Calculated properties

unsaturated bond on a Si atom bonded to three C atoms, close to the interface of SiO2 on 4H-SiC(1-100), 0.2 Å into the 4H-SiC from interface 1, total charge 0, reaction: Si• + H2O → Si-OH + H; HISS (remark: one path at one site in one model; not checked against measurements); formation energy of the initial state from the neutral dangling bond and gas-phase H2O: -0.23 eV; apparent reaction barrier measured from the isolated neutral dangling bond and gaseous H2O: 1.18 eV
three-coordinate Ge site (all three neighbors Si) close to the interface in SiO2-covered unstrained Si0.75Ge0.25(001), 0.5 Å into the Si0.75Ge0.25 from interface 2, total charge 0, reaction: Ge• + H2O → Ge-OH + H; HISS (remark: one path at one site in one model; the released atom ends up bonded, not free; not checked against measurements); formation energy of the initial state from the neutral dangling bond and gas-phase H2O: -0.13 eV; apparent reaction barrier measured from the isolated neutral dangling bond and gaseous H2O: 1.95 eV